DFT results

TiN(100) + 2.8 I/nm² (adsorbed on the bare surface), 0.71 nm² surface cell | r²SCAN+rVV10 | mean net atomic charge (Bader) of added I with 1 Ti neighbors -0.57 e | average I-Ti distance for added I with 1 bonded Ti neighbors 2.713 angstrom
initially bare rutile SnO2(110), after adsorbing 3.1 HBr per nm², 1.29 nm² cell | r²SCAN+rVV10 (remark: sensitive to the slab's thickness) | mean net atomic charge (Bader) of added Br with 1 Sn neighbors -0.54 e | average Br-Sn distance for added Br with 1 bonded Sn neighbors 2.559 angstrom